B4N3Sb (Amm2) by rVV10 => heat of formation -0.05 eV/atom
W3MoSe4Te4 (P3m1), -2% biaxial strain in the (0001) plane by rev-vdW-DF2 => atomic volume 22.3 Å^3/atom
Sn2GeSi (P-4m2), -1% biaxial strain parallel to (001) by PBEsol => E_strain 1.691 meV per atom, avg. in-plane stress (+ = tension) -0.972 GPa
Mn4GaAlP4 (C2/m) by SevenNet-0 (machine-learned potential) (remark: doubtful: it relaxed to a cell whose proportions differ from the given one's by over 8%) => bulk elastic modulus 239 GPa
MnAs2O6 (P-31m) by revPBE => lowest zone-center optical phonon frequency (negative if imaginary) 145.0 cm⁻¹
Pt3Zn3SnSb (Pmm2) by r2SCAN => electronic density of states near the Fermi level (within about 0.2 eV) 0.265 states/eV per atom
2H β-GaSe, +3.38% [1-100]/[0001] shear strain by LDA => orientationally averaged effective hole mass (harmonic average) 0.193 m_e, E_strain 0.771 meV per atom, shear stress component 0.296 GPa [experiment: unstrained GaSe (hexagonal, P63/mmc): hole mass = 0.2 m_e (along c)]
WMo (Cmmm), ε_biax = -3.6% in the (001) plane, all other strains zero by RPBE => electronic density of states near the Fermi level (within about 0.2 eV) 0.545 states/eV per atom, E_strain 91.15 meV per atom, avg. in-plane stress (+ = tension) -27.12 GPa